| crystal | space group | theory | remark | calculated onset above band gap [eV] | onset of direct absorption at 10 per μm [eV] | direct absorption at 589 nm [per μm] | efficiency of an ideal solar cell 0.5 μm thick by direct absorption [%] |
|---|---|---|---|---|---|---|---|
| ErSb2O4Cl | P4/mmm, no. 123 | r²SCAN shifted to the HSE06 gap | 4f levels left out | 0.74 | 4.01 | 0.00 | 7.5 |
| K3Ba2AmO6 | C2/m | r²SCAN shifted to the HSE06 gap | - | 0.07 | 4.22 | 0.00 | 5.4 |
| Cs3Sc2As3 | P2_1/m, no. 11 | r²SCAN+rVV10 shifted to the HSE06 gap | - | 0.83 | 2.29 | 3.4 | 17.1 |
| Cs3La2NpTe6 | C2/m, no. 12 | r²SCAN+rVV10 shifted to the HSE06 gap | - | 0.48 | 3.28 | 0.00 | 12.9 |
| Li3CuNp2Se6 | C2/m, no. 12 | r²SCAN shifted to the HSE06 gap | - | 0.04 | 1.65 | 11 | 29.1 |
| Rb2Pb2Te2Se | C2/m, no. 12 | r²SCAN shifted to the HSE06 gap + spin-orbit coupling | - | 0.17 | 1.68 | 13 | 23.6 |
| Rb2TiBr5Cl | I4mm | r²SCAN+rVV10 shifted to the HSE06 gap | - | 0.12 | 3.01 | 0.00 | 8.7 |
| C17H11N3O3 | P21 | r²SCAN+rVV10 shifted to the HSE06 gap | - | 0.04 | 2.74 | 0.00 | 4.2 |
| K2LiRuF6 | I4/mmm, no. 139 | r²SCAN shifted to the HSE06 gap | - | 1.43 | 7.17 | 0.00 | 0.5 |
| SmYbS3 | Cmcm, no. 63 | r²SCAN shifted to the HSE06 gap | 4f levels left out | 0.14 | 1.93 | 66 | 24.9 |
| Y2AgAuSe4 | P-6m2, no. 187 | r²SCAN+rVV10 shifted to the HSE06 gap | - | 0.94 | 3.46 | 0.00 | 2.4 |
| K2BaBiH | P4/mmm, no. 123 | r²SCAN shifted to the HSE06 gap + spin-orbit coupling | - | 0.23 | 1.70 | 16 | 11.1 |